With VASP (LDA), we obtain for the Tl recoil in GaAs under −1.72% strain a displacement energy E_d of 13.0 eV, a threshold electron energy for displacement of 713 keV, a formation energy E_f of the Frenkel pair of 5.03 eV and a volume change due to lattice relaxation around the pair of -6.10 Å3.
Calculations on Cd knocked out of GaP at −1.5% strain with VASP (LDA) yield a displacement energy E_d of 10.2 eV, a threshold electron energy for displacement of 380 keV, a formation energy E_f of the Frenkel pair of 4.48 eV and a volume change due to lattice relaxation around the pair of -8.14 Å3.